{"formula": "reaction Si₃H₈* + I* -> SiH₃SiH₂SiH₂* + HI* on silicon-terminated Mo₃Si(110) precovered with 5.9 I/nm²", "case": "surface cell area 1.35 nm²", "xc": "harmonic transition-state theory on optB88-vdW//rev-vdW-DF2", "remark": "the same calculation in rev-vdW-DF2 missed its lab check on clean surfaces' barriers; the layer rearranges into a higher form than its reference, and a lower one may exist", "log10 kb (s⁻¹ per site, unit coverages) at 300 °C": -1.6}
{"formula": "clean Cu(100)", "case": "surface Cu atom (bonded to 8 Cu, and to N of the adsorbate; 0.2 Å above the adsorbate-free surface's top heavy atom; one of 2 alike) beside intact adsorbed SiMe2(NMe2)2, coverage 0.99 × 10¹⁴ cm⁻²", "xc": "RPBE ΔSCF on r²SCAN+rVV10 geometries", "remark": "its lab check passed, but had no case like this", "Cu 2p3/2 BE (vs. EF, one-point calibration to experiment) [eV]": 932.38, "EB(Cu 2p3/2) − EB(substrate Cu 2p3/2) [eV]": -0.43}
{"formula": "free-standing single layer of 1T-HfS₂ with one adsorbed lithium atom", "xc": "r²SCAN+rVV10", "remark": "depends on the cell's size; not checked against measurements", "binding energy of the free neutral atom to the sheet (positive if bound) [eV]": 2.86}
{"formula": "alpha-quartz SiO2", "sg": "P3221", "case": "C on Si's site next to interstitial F, net spin 1 μB at charge -2 and 0 μB at charge -3", "xc": "DD-r²SCAN", "remark": "it has rearranged away from the named sites; a lower electronic state was found; the pair isn't bound at some charges; an unsure charge correction; one vibration describes it poorly; such values missed their lab check", "Huang–Rhys factor in charge state -2, starting from the geometry of charge state -3": 96, "energy of the effective phonon mode at charge -2, 1D configuration coordinate for the -2/-3 transition [meV]": 40, "Huang–Rhys factor in charge state -3, starting from the geometry of charge state -2": 78, "energy of the effective phonon mode at charge -3, 1D configuration coordinate for the -2/-3 transition [meV]": 43}
{"formula": "Ru(Me-amd)2(CO)2 adsorbed on Ru(0001) precovered with 1.3 Me-amd per nm²", "case": "1.59 nm² cell, Me-amd: N,N'-dimethylacetamidinate", "xc": "rev-vdW-DF2", "remark": "the search may have missed a lower arrangement of the layer", "minimum Ru-Ru bond length between adsorbate and surface [Å]": 2.75, "shortest N–Ru bond length between adsorbate and surface [Å]": 2.13, "shortest C–Ru bond length between adsorbate and surface [Å]": 1.99, "longest carbon-nitrogen bond length in the adsorbate [Å]": 1.48, "intramolecular C–C bond length of the adsorbed species [Å]": 1.51, "longest ruthenium-nitrogen bond length in the adsorbate [Å]": 2.21}
{"formula": "a-InGaZnO₄", "case": "O atom (bonded to 2 In and 2 Zn; 3.04 Å from the defect) at an O vacancy holding one H (charge -1; as H on metal; the missing O was bonded to 2 In and 2 Zn; nearest metals Zn at 1.8 Å, Zn at 2.0 Å, In at 2.1 Å, In at 2.6 Å and Zn at 3.8 Å)", "xc": "r²SCAN", "remark": "not checked against measurements; a learned potential made the glass; it may ionize in a larger cell; metals trap two of the electrons, and in HSE06 such forms are almost never as stable as charge +1; without the cell's charged background, about 0.2 eV higher per unit of positive charge; with the core hole its sign may differ", "initial-state contribution to the O 1s binding energy shift from the average over O atoms in the defect-free film [eV]": -0.16, "initial-state oxygen 1s core-electron binding energy minus that of the same atom without the defect [eV]": 0.22}
{"formula": "ZrCl4 adsorbed on hydroxylated α-Al2O3(1-102), with 4.1 terminal OH and 4.1 bridging OH per nm²", "case": "coverage 0.82 per nm², intact", "xc": "rev-vdW-DF2//r²SCAN+rVV10", "remark": "not checked against measurements; a bond of the surface opens", "binding energy to the surface (negative if bound) [eV]": -2.85}
{"formula": "wurtzite AlN with 8.33% Mg and 8.33% Ti on the cation sublattice", "case": "uniform switching path through layered-hexagonal, (0001) film, ε_biax = -2%, one quasirandom Al₄₀Mg₄Ti₄N₄₈ cell", "xc": "GGA-PBEsol", "remark": "not checked against measurements", "switching barrier Eb [meV per formula unit]": 438.1, "E_reversed − E_initial (dopants fixed in place) [meV per formula unit]": 5.5, "½ΔP on switching, c-axis component [μC/cm²]": 138.5}